{"compound": "CaCu3Ge (calcium copper germanide)", "space_group": "Cmcm", "method": "r²SCAN", "states at the Fermi level per eV per atom of its element (Ca 3d)": 0.46, "states at the Fermi level per eV per atom of its element (Cu 3d)": 0.13, "states at the Fermi level per eV per atom of its element (Ge 4s)": 0.032, "states at the Fermi level per eV per atom of its element (Ge 4p)": 0.60}
{"compound": "C5H12Cl2N4OZn", "space_group": "P-1", "method": "r2SCAN+rVV10", "hole mass (at 4° from [111]) [m_e]": 4.8, "hole mass (at 18° from [1−11]) [m_e]": 13, "hole mass (at 12° from [10−1]) [m_e]": 40}